First-principles data

compound & space group & method & cell volume per atom [Å³/atom] \\
\hline
Co3IrSb4Te4 & R3 & LDA+U & 19.8 \\
Ag2 Cu5 & I4/mmm, No. 139 & r²SCAN & 13.1 \\